Simulation summary

According to r2SCAN+rVV10, WF6 on Ge(100)-(2×1) with each dimer atom capped by a single Cl (0.78 intact molecules per nm²) has a closest-contact distance between adsorbate W and surface Cl atoms not bonded to each other of 3.99 Å and a largest W-F bond length change, adsorbed minus free molecule of 0.010 Å.